Calculated properties

- a-HfO2 (6.7 OH/nm²), reaction C4H9S* + H* → BuSH at a full inhibitor layer of butanethiol (bound by BuSH + OH* → C4H9S* + H2O; 3.3 per nm²), 1.19 nm² supercell: HSE06-D3(BJ)//r²SCAN+rVV10 (remark: r2SCAN+rVV10 missed its lab check on layers' densities and losses; one patch of a glass that a learned potential made) reaction barrier 1.06 eV, reaction energy to the adsorbed products 1.05 eV, energy of reaction to the separated products 2.60 eV, by-product desorption energy 1.55 eV
- OH⁻-induced splitting of GeH(OH)2-SiH3 (SiGe model cluster) at its Ge–Si bond under aqueous conditions, microsolvated by 3 extra waters, 1 mol/L etchant, associative route: DLPNO-CCSD(T)/CBS//B3LYP-D4 plus ωB97M-V/SMD solvation (remark: this method missed its lab check; ωB97M-V's barriers for Ge and SiGe are far above those from measured etch rates) largest free energy barrier at 25 °C measured from the reactants or any preceding minimum 87.8 kJ/mol, log10(k_Eyring/s⁻¹) per bond at 25 °C with 1 mol/L etchant -2.6
- fluorinated bixbyite Y2O3(111), F areal density 3.1 × 10¹⁴ cm⁻², reaction Y* + 3 F* → Y vacancy + YF3(g) at a top Y atom (originally bonded to 3 O and 3 F), 1.94 nm² surface cell: rev-vdW-DF2//r²SCAN+rVV10 (remark: not checked against measurements) energy change on desorption of the etch product 7.87 eV
- clean GaAs (110), reaction GaCH3(g) → GaCH3* (adsorption of a growth species), 1.35 nm² surface cell: RPBE//r²SCAN+rVV10 (remark: not checked against measurements) adsorption energy E_ad (more negative means stronger binding) -1.17 eV